Simulation summary

Q: What does DFT-r2SCAN give for BaV2O6 (C2/m)?
A: The mh* at 13° from [10−1] is 1.2 m0, the mh* (21° from c*) is 1.6 m0 and the mh* along b is 6.2 m0.

Q: What does r2SCAN+rVV10 give for UB2O6 (C2/c)?
A: The mh* along b is 4.1 m0, the hole mass parallel to the c-axis is 4.5 m0 and the mh* normal to the bc plane is 25 m0.

Q: What does r2SCAN+U give for Li2WSi2O7 (P-1)?
A: The hole eff. mass (a direction) is 1.6 m0 and the hole effective mass at 4° from the b axis is 27 m0.

Task: estimate the DFT-r2SCAN result for KBeP (C2/m).
Answer: mh* along b 0.18 m0, hole eff. mass (2° from c) 24 m0 and hole eff. mass (2° from bc-plane normal) 45 m0

Q: What does DFT-r2SCAN give for Na2MgSi5O12 (P2/c)?
A: The hole eff. mass (23° from bc-plane normal) is 5.8 m0 and the mh* at 3° from [10−1] is 19 m0.

Q: What does r2SCAN+U give for Co2Te3O7(SeO3) (Pnma)?
A: The hole eff. mass (a direction) is 3.1 m0, the mh* along b is 5.6 m0 and the hole mass parallel to the c-axis is 9.5 m0.

Q: What does r2SCAN+U+rVV10 give for CoPtCl6 (C2/c)?
A: The mh* along b is 5.3 m0, the hole eff. mass (15° from c) is 5.5 m0 and the hole eff. mass (15° from bc-plane normal) is 7.8 m0.

Task: estimate the r2SCAN+rVV10 result for C16H17IO3 (P-1).
Answer: hole effective mass mh* at 27° from [100] 3.9 m0 and [1−11] hole mass 8.1 m0

Q: What does r2SCAN+rVV10 give for PS2 (P21)?
A: The mh* along b is 0.93 m0, the mh* at 2° from [101] is 1.1 m0 and the mh* at 5° from [10−1] is 5.4 m0.

Q: What does r2SCAN+rVV10 give for C15H13Cl4N3Zn (Imm2)?
A: The hole eff. mass (a direction) is 0.50 m0.

Q: What does r2SCAN+rVV10 give for CsCa2Br5 (Immm)?
A: The hole eff. mass (a direction) is 4.0 m0, the hole mass parallel to the c-axis is 8.8 m0 and the mh* along b is 11 m0.

Task: estimate the r2SCAN+rVV10 result for Na4U3S8 (R-3m).
Answer: effective mass of holes in the a–b plane 14 m0